Simulation summary

r²SCAN run on MgH₂O₂, free-standing 2D crystal finished: hole effective mass mh* harmonically averaged over directions = 1.140 m0
r²SCAN run on Sn4Se5S3 [Cm] (remark: doubtful) finished: hole effective mass mh* harmonically averaged over directions = 0.652 m0